Calculated properties

Within HSE06 on r2SCAN geometries, an In atom (neighbours O at 2.09, 2.10, 2.13, 2.14 and 2.15 Å; nearest metal Ga at 3.30 Å; 5.22 Å from the defect) at an O vacancy (charge +1; the missing O was bonded to 1 In, 1 Ga and 2 Zn; nearest metals Zn at 2.1 Å, Zn at 2.1 Å, In at 2.5 Å, Ga at 2.9 Å and Ga at 3.2 Å) in a-InGaZnO (In:Ga:Zn = 3:1:2) (remark: a learned potential made the glass; it may ionize in a larger cell; this form is never the stable one in HSE06) is found to have a s-channel spin population in the atom's projector augmented-wave sphere of 0.006 electrons, a p-electron spin moment of the atom within its PAW sphere of 0.001 electrons and a d-projected spin population within the atomic PAW sphere of 0.001 electrons.

An In atom (neighbours O at 2.07, 2.09, 2.11 and 2.18 Å; nearest metal Zn at 3.25 Å; 2.33 Å from the defect) at an O vacancy (charge +1; the missing O was bonded to 1 In, 1 Ga and 1 Zn; nearest metals Ga at 1.7 Å, In at 2.3 Å, Zn at 2.4 Å, In at 2.9 Å and Zn at 3.2 Å) in a-InGaZnO (In:Ga:Zn = 4:2:3) was studied in LAK on r2SCAN geometries (remark: a learned potential made the glass; it may ionize in a larger cell; this form is never the stable one in HSE06), where its s-channel spin population in the atom's projector augmented-wave sphere equals 0.007 electrons, its p-electron spin moment of the atom within its PAW sphere equals 0.004 electrons and its d-projected spin population within the atomic PAW sphere equals 0.006 electrons.

Within r2SCAN meta-GGA, an In atom (neighbours O at 2.15, 2.16, 2.18, 2.19 and 2.24 Å; nearest metal Zn at 3.00 Å; 3.81 Å from the defect) at an O vacancy (charge +1; the missing O was bonded to 3 In and 1 Zn; nearest metals In at 1.8 Å, In at 2.2 Å, Zn at 2.2 Å, In at 2.8 Å and In at 3.6 Å) in amorphous In-Zn mixed oxide with a molar In-to-Zn ratio of 2:1 (remark: a learned potential made the glass; it may ionize in a larger cell; this form is never the stable one in HSE06) is found to have a s-channel spin population in the atom's projector augmented-wave sphere of 0.003 electrons, a p-electron spin moment of the atom within its PAW sphere of 0.000 electrons and a d-projected spin population within the atomic PAW sphere of 0.000 electrons.

An H atom (neighbours Zn at 1.57 Å (which has 3 O), In at 1.95 Å (4 O); nearest O at 2.34 and 2.54 Å) at an O vacancy holding one H (charge 0; as H on metal; the missing O was bonded to 2 In and 2 Zn; nearest metals In at 1.9 Å, In at 2.2 Å, Zn at 2.3 Å, Zn at 2.5 Å and In at 3.5 Å) in a-InGaZnO (In:Ga:Zn = 1:1:4) was studied in r2SCAN meta-GGA (remark: a learned potential made the glass; it may ionize in a larger cell; this form is never the stable one in HSE06), where its s-channel spin population in the atom's projector augmented-wave sphere equals 0.002 electrons.

A Ga atom (neighbours O at 1.82, 1.84, 1.84 and 1.95 Å; nearest metal Ga at 2.89 Å; 3.9 Å from the defect) at an O vacancy (charge +1; the missing O was bonded to 2 Ga and 1 Zn; nearest metals Ga at 1.8 Å, Zn at 2.0 Å, Ga at 2.7 Å, Ga at 3.5 Å and Ga at 3.6 Å) in amorphous Ga-Zn oxide (Ga:Zn = 1:1) was studied in HSE06 on r2SCAN geometries (remark: a learned potential made the glass; this form is never the stable one in HSE06), where its s-channel spin population in the atom's projector augmented-wave sphere equals 0.001 electrons, its p-electron spin moment of the atom within its PAW sphere equals -0.001 electrons and its d-projected spin population within the atomic PAW sphere equals 0.001 electrons.

Within LAK on r2SCAN geometries, an In atom (neighbours O at 2.08, 2.09, 2.09 and 2.11 Å; nearest metal Zn at 2.99 Å; 2.49 Å from the defect) at an O vacancy (charge +1; the missing O was bonded to 1 In and 4 Zn; nearest metals Zn at 2.0 Å, Zn at 2.0 Å, Zn at 2.0 Å, In at 2.5 Å and Zn at 2.7 Å) in amorphous In-Zn mixed oxide with a molar In-to-Zn ratio of 1:5 (remark: a learned potential made the glass; it may ionize in a larger cell; this form is never the stable one in HSE06) is found to have a s-channel spin population in the atom's projector augmented-wave sphere of 0.002 electrons, a p-electron spin moment of the atom within its PAW sphere of 0.001 electrons and a d-projected spin population within the atomic PAW sphere of 0.003 electrons.

An In atom (neighbours O at 2.06, 2.07, 2.10, 2.30 and 2.34 Å; nearest metal Ga at 3.08 Å; 5.64 Å from the defect) at an O vacancy (charge +1; the missing O was bonded to 1 In and 2 Zn; nearest metals Zn at 2.0 Å, Zn at 2.3 Å, In at 2.3 Å, Ga at 3.3 Å and Ga at 3.5 Å) in a-InGaZnO (In:Ga:Zn = 1:1:2) was studied in HSE06 on r2SCAN geometries (remark: a learned potential made the glass; it may ionize in a larger cell; this form is never the stable one in HSE06), where its s-channel spin population in the atom's projector augmented-wave sphere equals 0.004 electrons, its p-electron spin moment of the atom within its PAW sphere equals 0.001 electrons and its d-projected spin population within the atomic PAW sphere equals 0.000 electrons.

Within HSE06 on r2SCAN geometries, a Ga atom (neighbours O at 1.85, 1.86 and 1.87 Å; nearest metal Zn at 2.87 Å; 3.91 Å from the defect) with the most spin in its sphere at an O vacancy (charge +1; the missing O was bonded to 2 Ga and 1 Zn; nearest metals Ga at 2.3 Å, Zn at 2.7 Å, Ga at 3.2 Å, Ga at 3.3 Å and Zn at 3.5 Å) in amorphous InGaZnO4 (a-InGaZnO4) (remark: a learned potential made the glass; this form is never the stable one in HSE06) is found to have a s-channel spin population in the atom's projector augmented-wave sphere of 0.074 electrons, a p-electron spin moment of the atom within its PAW sphere of 0.103 electrons and a d-projected spin population within the atomic PAW sphere of 0.008 electrons.